DFT results

Cu4Zn in I4/m, (110) surface, 12.3 Å film by PBE → work function 4.28 eV